1. rhombohedral FePd (iron palladium) (#166), (10-10)-oriented surface, 5.5 Å slab: PBE DOS near EF (about ±0.2 eV) 0.951 states/eV per atom, spin polarization near EF -63.62 %, maximum local spin moment 3.031 Bohr magnetons
2. hexagonal ScY2AlO6(11-20) surface (#187), 5.3 Å slab: r2SCAN EA 1.6 eV